First-principles data

At the r2SCAN+rVV10//rev-vdW-DF2 level, bond scission in CH₃CHCHC* yielding CH₂CHCHC* + H* on hexagonal MoSi₂(10-11) terminated by Si atoms (remark: not checked against measurements) shows a reaction energy (each species adsorbed separately) of -0.04 eV.
At the optB88-vdW//rev-vdW-DF2 level, SiHCH₃(a) → CH₃(a) + SiH(a), Ti₅Si₃(0001), Si/Ti termination (remark: not checked against measurements; the program warned about an electronic state) shows a reaction energy (each species adsorbed separately) of -0.46 eV.
At the optB88-vdW//rev-vdW-DF2 level, the reaction CH₃CH₂OH* + Cl* → CH₃CH₂O* + HCl* on Ir(111) precovered with 7.8 Cl per nm² (surface cell area 1.03 nm²) (remark: not checked against measurements; the layer rearranges into a higher form than its reference, and a lower one may exist; the search may have missed a lower arrangement of the layer) shows a reaction energy (each species adsorbed separately) of 0.96 eV.
At the RPBE//rev-vdW-DF2 level, bond scission in CH₃C(CH₂)(CH₃)N* yielding CH₃C(CH₂)CH₃* + N* on Si-terminated Mo₃Si(110) after adsorption of an additional 14.8 Si atoms nm⁻² (surface cell area 1.35 nm²) (remark: not checked against measurements; the surface itself rearranges; an adsorbed state may be short-lived; the layer rearranges into a higher form than its reference, and a lower one may exist; the layer rearranges into a lower form than its reference; the layer has a lower arrangement that the search missed) shows a reaction energy (each species adsorbed separately) of -0.36 eV.
At the r2SCAN+rVV10//rev-vdW-DF2 level, the reaction Al(C2H5)(Cp)* → Al(C2H5)* + (Cp)* on Al/Sc-terminated Al3Sc(111) (remark: this method puts whole depositions too far uphill) shows a reaction energy (each species adsorbed separately) of -0.97 eV.
According to r2SCAN+rVV10, the reaction O-H* + O-AlMe2* → (O)2AlMe* + CH4 (later ligand exchange; following O-H* + AlMe3 → O-AlMe2* + CH4; the grafted Al is bonded to two O and one OH of the surface) on hydroxylated monoclinic HfO₂(001), with 7.6 bridging OH per nm² (1.06 nm² supercell) (remark: not checked against measurements) has a reaction energy (to the separated products, at the best site found) of -0.85 eV.
At the rev-vdW-DF2 level, the reaction [CH3][N]1[SiH]2[N]([CH3])[C]12[CH3]* → [CH3][N]1[Si]2[N]([CH3])[C]12[CH3]* + H* on Co(0001) (remark: not checked against measurements) shows a reaction energy (each species adsorbed separately) of -0.24 eV.
At the RPBE//r2SCAN+rVV10 level, the reaction In-O-H* + ZnEt2 → In-O-ZnEt* + C2H6 (next cycle's ligand exchange; following O-H* + InMe3 → O-InMe2* + CH4 and then O-InMe2* + H2O → O-InMe(OH)* + CH4 and then O-InMe(OH)* + H2O → O-In(OH)2* + CH4; the grafted In is bonded to one O and one OH of the surface) on α-cristobalite SiO₂(101) surface with 4.9 single silanol groups/nm² (1.63 nm² supercell) (remark: not checked against measurements; other bonds change too; the starting surface has a lower form) shows a reaction energy (from the separated reactants to the separated products) of -0.85 eV, a reaction energy (from the separated reactants to the adsorbed products, before desorption) of -0.61 eV and a desorption energy of the gaseous product of -0.24 eV.
At the RPBE//r2SCAN+rVV10 level, the etch step (*N)SiF3 + Cl2(g) → *NCl + SiClF3(g) (Cl2 breaking the last Si-N back bond; once the site has reacted with 2 HF; the site also has a dative bond) on β-Si₃N₄(0001) with NH₂ and NH coverages of 6.0 and 6.0 nm⁻² (1.50 nm² surface cell) (remark: not checked against measurements; other bonds change too; the reference surface relaxed to a lower form) shows a reaction energy (from the separated reactants to the separated products) of -0.19 eV.
According to optB88-vdW//rev-vdW-DF2, the elementary step CCHCHCHCC* → CCHCHCHC* + C* on RuAl(110) with mixed Al/Ru termination (remark: not checked against measurements) has a reaction energy (each species adsorbed separately) of -0.53 eV.
At the optB88-vdW//rev-vdW-DF2 level, SiCl* → Cl* + Si* on Co/Si-terminated CoSi₂(110) (remark: not checked against measurements) shows a reaction energy (each species adsorbed separately) of 0.31 eV.
At the rev-vdW-DF2 level, the reaction AlH(Me-amd)* → Al(Me-amd)* + H* on Al/Cu-terminated θ-CuAl2(101) (Me-amd: N,N'-dimethylacetamidinate) (remark: this method puts whole depositions too far uphill) shows a reaction energy (each species adsorbed separately) of -0.17 eV.